First-principles data

compound  case  theory  remark  result
methylated amorphous SiO2 (a model of SiOCH), with 2.8 Si-CH3 and 1.4 OH per nm²  reaction O-H* + Ru(chd)(CO)3 → O-Ru(CO)3(chd·H)* (Ru(chd)(CO)3 = tricarbonyl(1,3-cyclohexadiene)ruthenium) at a full inhibitor layer of butylphosphonic acid (bound by BuPO3H2 + OH* → PC4H10O3* + H2O; 0.7 per nm²), 1.45 nm² cell, gas at 10 Pa  transition-state theory on rev-vdW-DF2//r2SCAN+rVV10  not checked against measurements; a higher saddle may lie on the way; an unconfirmed saddle; one patch of a glass that a learned potential made; the product can fall back, so it assumes a further step that takes 1 s; the slab may have a lower form; with estimated vibrations  log10 of the net rate per site in s⁻¹ at 150 °C, for this reaction in the absence of competing ones -38.3; log10 of the net rate per site in s⁻¹ at 250 °C, for this reaction in the absence of competing ones -34.0; log10 of the net rate per site in s⁻¹ at 350 °C, for this reaction in the absence of competing ones -31.0
bare amorphous InGaZnO4  -  r2SCAN ΔSCF on r2SCAN+rVV10 geometries  its lab check passed, but had no case like this; one small patch, and a learned potential made the glass  binding energy Eb of the 1s level of interior oxygen approximately 5 Å deep (with respect to the vacuum level, aligned to one measured peak) 536.04 eV